Computed values

BaCa2La (P4/mmm) by PET-OMAD-S (machine-learned potential) -> bulk modulus K 16 GPa
InAlO3 (Pmn2_1) by r2SCAN -> average electron effective mass 0.39 m_0
Ba3GaO5 (I4/mcm) by MACE-MPA-0 (machine-learned potential) -> bulk modulus K 62 GPa
Fe5SiAs (P4/mmm) by PBEsol -> C13 189.4 GPa, C33 194.0 GPa, C44 94.39 GPa, maximum site-projected spin moment 2.284 μ_B, Poisson's ratio νH in the Hill approximation 0.393, isotropic aggregate VP 5.784 km/s
TaNbAs2O10 (Amm2) by HISS (remark: without LO-TO splitting) -> maximum zone-center phonon frequency (no LO-TO splitting) 1074 cm-1
chalcopyrite-type ZnGeP2, shear strain of +3.38% between the [100] and [001] directions by r²SCAN+D3(BJ) -> static k value 12.1 [experiment: unstrained ZnGeP2 (chalcopyrite, I-42d): static permittivity 11.48]
CsRbMg2As2 (P4mm) by r2SCAN -> lowest optical-branch frequency at the BZ center (negative for an imaginary mode) 62.35 cm-1, lattice thermal conductivity (κxx + κyy + κzz)/3 at 300 K 2.477 W/m-K, 300 K lattice thermal conductivity (LTC) transverse to the c axis 3.372 W/m-K, κL,c(300 K) 0.686 W/m-K, directionally averaged lattice thermal conductivity at 300 K without isotope scattering 2.513 W/m-K
CdO (Fm-3m), on the lattice of CaO by r²SCAN+rVV10 -> density of states within about 0.2 eV of the Fermi energy 0.107 states/eV per atom
MoPt3 (I4/mmm) by AM05 -> density of states within about 0.2 eV of the Fermi energy 0.763 states/eV per atom, Fermi velocity averaged over the Fermi surface 4.330 10⁵ m/s
Sn4Pb (I4/m) by HSE06 -> lowest optical-branch frequency at the BZ center (negative for an imaginary mode) 52.49 cm-1
SrSnSeO6 (P312) by r²SCAN+D3(BJ) (remark: without LO-TO splitting) -> maximum zone-center phonon frequency (no LO-TO splitting) 687 cm-1
Sr3Sc2O6 (I4/mmm), under biaxial strain of +2.4% in the (001) plane by rigid-ion Morse (force field) -> strain energy Es 14.74 meV atom⁻¹, mean in-plane stress σ∥ (positive = tensile) 6.026 GPa
HfZn2 (P-3m1) by LDA (VWN) -> density of states within about 0.2 eV of the Fermi energy 0.378 states/eV per atom
Al3P2As (Imm2) by PET-OMAD-S (machine-learned potential) -> mean atomic volume 21.2 A^3/atom
HfZrZnIn (P4mm) by HSE03 -> C13 89.25 GPa, C33 130.2 GPa, C44 70.34 GPa, Poisson's ratio νH in the Hill approximation 0.328, isotropic aggregate VP 4.101 km/s, polycrystalline transverse sound velocity 2.075 km/s
CuGaC4P2N2 (Cmm2) by r²SCAN+D3(BJ)-ATM (remark: doubtful: it relaxed to a cell whose proportions differ from the given one's by over 8%) -> mean electronic dielectric constant ε∞ 3.147, directionally averaged long-wavelength refractive index 1.774